First-principles data

Compound  Case  Method  Remark  U_eff = E(q+1) + E(q−1) − 2E(q) at q = 0 [eV]
B substituting for Si close to the interface of SiO2 with the polar 4H-SiC surfaces  1.5 Å into the amorphous SiO2 from interface 2, the C face, (000-1), of 4H-SiC against SiO2, at a site bonded to 1 C + 3 O  HISS  one site in one model; the same calculation in HSE06 missed its lab check  1.10